orthorhombic CuAgIn4Sb2Se4 in C222 by HSE (remark: doubtful: it includes the strain energy of another functional's geometry) → energy of mixing from CuIn2SbSe2 and AgIn2SbSe2 in the I-4m2 structure -0.409 meV/atom
orthorhombic FeVO4 in Pnc2, substitutional Ti impurity at the Fe site, 1 out of 4 by r2SCAN+rVV10 (remark: not the ground state; doubtful: it includes the strain energy of another functional's geometry) → substitution energy -5.08 eV
Cr3Si-type Mo3Si, substitutional Pb impurity at the Si site, 1 out of 8 by PET-OMat-S (machine-learned potential) → substitution energy 3.44 eV
monoclinic CaBiBS4 in C2/m, sheet, 1L by HISS+SOC → mean electron mass 0.59 electron masses
orthorhombic Pb2SeTe in Pmn21, (100)-oriented surface, film 9.1 angstroms in thickness by GGA-PBEsol → surface energy 0.30 J/m²
monoclinic Zr4Nb2C3N3 in C2/m, substitutional W impurity at the Zr site, 1 out of 12 by GGA-PBEsol → density of states within about 0.4 eV of the Fermi level 0.293 states/eV per atom
monoclinic Ba2CN2I2 in C2/m, (010)-oriented surface, film 7.1 angstroms in thickness by GGA-PBEsol → computed smallest direct gap 3.116 eV
Li2ZnSiS2Te2 in C2 by LDA → mean electron mass 0.31 electron masses
In7PbO12 in P1, middle pair by GGA-PBEsol (remark: doubtful: the reference from which the result counts may be unsound) → interaction energy of the pair (negative for attraction) -0.179 eV
tetragonal Ca2PtNiN in P4/mmm by GGA-PBEsol → density of states within about 0.4 eV of the Fermi level 0.387 states/eV per atom
orthorhombic CaF2 in Pnma by evGW0@r2SCAN → computed widest gap near the Fermi level 11.68 eV, computed gap between filled and empty levels 11.68 eV [measured: CaF2 (Fm-3m): band gap 12.6 eV]
hexagonal Y6RhIn2 in P-62m, neutral Y antisite on the In site, 27-site supercell by LDA → density of states within about 0.4 eV of the Fermi level 1.335 states/eV per atom
orthorhombic ZnSiSbAs in I212121 by PBEsol+U → volume 24.1 Å³ per atom
rhombohedral Co3Al3Si in R-3m by LDA → density of states within about 0.4 eV of the Fermi level 0.618 states/eV per atom, largest spin moment on one atom 0.002 μB
FePt in C2/m, (100) surface, 4.3 Å film by vdW-DF2 → net moment 1.70 μB per atom
rhombohedral FeIr2Pd in R3m, (11-20)-oriented surface, film 4.0 angstroms in thickness by HSE → density of states within about 0.2 eV of the Fermi level 0.382 states/eV per atom, spin polarisation near the Fermi level 29.94 %, largest spin moment on one atom 3.504 μB
tetragonal La2Pt3MnSi4 in P-4m2 by GGA-PBEsol → density of states within about 0.4 eV of the Fermi level 0.549 states/eV per atom, spin polarisation near the Fermi level 2.10 %, largest spin moment on one atom 2.737 μB
Zn8S3Se4Te in Pm, Cl substituting for S (site 1 of 3), 1 in 6 by HSE → computed widest gap near the Fermi level 1.764 eV, computed gap between filled and empty levels 0.000 eV
orthorhombic Zr3Fe in Cmcm, substitutional Ru impurity at the Fe site, 1 out of 6 by r²SCAN → density of states within about 0.4 eV of the Fermi level 1.175 states/eV per atom
YMnPt6 in P4/mmm, Zn substituting for Pt (next to 4 Mn and 8 Pt), 1 in 24 by r²SCAN (remark: doubtful) → net spin moment of the cell 18.45 μB
IrNi3B2, (100) film, parent-cubic {111} orientation, thickness of about 11 Å, with replacement of the outermost iridium by palladium by HSE → work function 4.74 eV
orthorhombic Rh2Ge in Pnma by HSE (remark: doubtful: it includes the strain energy of another functional's geometry) → energy of formation -0.65 eV per atom
PtPdTe4, (110) film, film thickness ~12 Å, plane indexed on the ordered lattice, S replacing the outermost Te atoms by r²SCAN → density of states within about 0.2 eV of the Fermi level 0.430 states/eV per atom
tetragonal Sc5Se4 in I4/m, substitutional Te impurity at the Se site, 1 out of 12 by r²SCAN → lattice constant a 10.57 Å, lattice constant c 3.788 Å, mean distance from the doped site to its 6 nearest neighbours 2.909 Å, change in volume per atom 1.388 %